Cs2GeI4 in I4/mmm | r2SCAN+rVV10 | average volume per atom: 46.0 Å³ per atom
KLiWO₄ (lithium potassium tungstate) in Cc | r2SCAN | average volume per atom: 17.0 Å³ per atom